DFT results

Al-site Sn (Sn(Al)) (site 2 of 3) in ordered Al1.5Ga0.5O3 [R3] (site fraction 1/12) was studied in PBE, where its lattice constant a equals 4.940 Å, its lattice constant c equals 13.41 Å, its mean distance from the doped site to its 6 nearest neighbours equals 2.186 Å and its change in volume per atom equals 4.113 %.
A sheet of WSeTe was studied in PBEsol, where its lattice constant a equals 3.380 Å, its lattice constant b equals 5.829 Å and its height between the outermost atoms equals 3.770 Å.
Within PBEsol, In substituting for Sn in a sheet of PtZrSnSe6 (1 in 4) is found to have a lattice constant a of 6.370 Å, a height between the outermost atoms of 3.336 Å, a mean distance from the doped site to its 6 nearest neighbours of 2.750 Å and a change in area per atom of -1.765 %.
aluminum vanadate [P63mc] was studied in PBE, where its lattice constant a equals 5.672 Å and its lattice constant c equals 9.250 Å.
ordered Cd0.5Hg0.25Zn0.25S [P3m1] was studied in PBEsol, where its lattice constant a equals 4.039 Å and its lattice constant c equals 13.32 Å.
Within r2SCAN, ordered ScIn0.5Al0.5O3 [R3] is found to have a lattice constant a of 5.259 Å and a lattice constant c of 13.87 Å.
CoNiSi4 [Pmmn] was studied in PBEsol, where its lattice constant a equals 3.766 Å, its lattice constant b equals 5.341 Å and its lattice constant c equals 7.545 Å.
IGZO [R3m] was studied in PBEsol, where its lattice constant a equals 3.315 Å and its lattice constant c equals 25.75 Å.
Within PBEsol, Zn-site Sb (Sb(Zn)) in ordered Mg0.25Cd0.5Zn0.25S [P3m1] (site fraction 1/4) is found to have a lattice constant a of 4.067 Å, a lattice constant c of 13.08 Å, a mean distance from the doped site to its 4 nearest neighbours of 2.728 Å and a change in volume per atom of 2.671 %.
ordered Cd0.5Hg0.5S0.5Te0.5 [P3m1] was studied in PBEsol, where its lattice constant a equals 4.373 Å, its lattice constant c equals 7.179 Å, its density equals 6.601 g/cm³, its mean distance to the nearest neighbour equals 2.605 Å and its shortest distance between two atoms equals 2.515 Å.
P-site S (S(P)) (next to 4 Mo and 2 Ti) in MoTiP2 [Imm2] (site fraction 1/18) was studied in r2SCAN, where its lattice constant a equals 3.208 Å, its lattice constant b equals 3.292 Å, its lattice constant c equals 11.17 Å, its mean distance from the doped site to its 6 nearest neighbours equals 2.490 Å and its change in volume per atom equals -0.036 %.
An ultrathin sheet of ordered In0.5Ga0.5Se was studied in PBEsol, where its lattice constant a equals 3.875 Å, its lattice constant b equals 10.49 Å, its mean distance to the nearest neighbour equals 2.553 Å, its height between the outermost atoms equals 3.438 Å and its mean distance from Ga to its 4 nearest neighbours equals 2.520 Å.
Within PBEsol, a sheet of HfSnMoS6 is found to have a lattice constant a of 6.236 Å and a height between the outermost atoms of 2.829 Å.
Within PBE, Hf4N3 [Fmmm] is found to have a lattice constant a of 6.398 Å, a lattice constant b of 6.402 Å, a lattice constant c of 9.110 Å, a density of 13.46 g/cm³, a mean distance to the nearest neighbour of 2.228 Å and a mean distance from N to its 6 nearest neighbours of 2.258 Å.
Within PBE, ordered AlP0.75As0.25 [R3m] is found to have a lattice constant a of 3.932 Å and a lattice constant c of 38.53 Å.
Within PBEsol, an ultrathin sheet of tungsten ditelluride is found to have a lattice constant a of 3.487 Å, a mean distance to the nearest neighbour of 2.708 Å, a height between the outermost atoms of 3.622 Å and a mean distance from Te to its 3 nearest neighbours of 2.708 Å.
Within PBEsol, S-site Se (Se(S)) in tin disulfide [I41/amd] (site fraction 1/16) is found to have a lattice constant a of 7.348 Å, a lattice constant c of 10.38 Å, a mean distance from the doped site to its 3 nearest neighbours of 2.688 Å and a change in volume per atom of 0.907 %.
ordered TiGa0.25Al0.75 [Pmmm] was studied in PBE, where its lattice constant a equals 2.825 Å, its lattice constant b equals 5.637 Å and its lattice constant c equals 8.092 Å.
Within PBE+D3(BJ), Sb-site Sn (Sn(Sb)) (site 1 of 3) in BiSb3Se4Te2 [P1] (site fraction 1/9) is found to have a lattice constant a of 4.120 Å, a lattice constant b of 7.168 Å, a lattice constant c of 9.914 Å, a mean distance from the doped site to its 3 nearest neighbours of 2.821 Å and a change in volume per atom of -0.620 %.
aluminum arsenide was studied in PBE, where its lattice constant a equals 5.733 Å. When it is measured, a = 5.661 Å (zincblende, 298 K).
Within PBEsol, V substituting for Sn in SnSi2Ge3 [P3m1] (1 in 4) is found to have a lattice constant a of 4.007 Å, a lattice constant c of 10.02 Å, a mean distance from the doped site to its 4 nearest neighbours of 2.414 Å and a change in volume per atom of -2.193 %.
Within PBEsol, Nb-site Mo (Mo(Nb)) in Al6NbTi [Cmmm] (site fraction 1/4) is found to have a lattice constant a of 5.387 Å, a lattice constant b of 8.528 Å, a lattice constant c of 5.383 Å, a mean distance from the doped site to its 12 nearest neighbours of 2.790 Å and a change in volume per atom of -0.874 %.
NbTa5C6 [Pmmm] was studied in PBE, where its lattice constant a equals 3.162 Å, its lattice constant b equals 4.483 Å and its lattice constant c equals 9.509 Å.
In4CuAg [I422] was studied in r2SCAN, where its lattice constant a equals 6.789 Å, its lattice constant c equals 5.472 Å, its density equals 8.306 g/cm³, its mean distance to the nearest neighbour equals 2.845 Å and its mean distance from Ag to its 10 nearest neighbours equals 2.867 Å.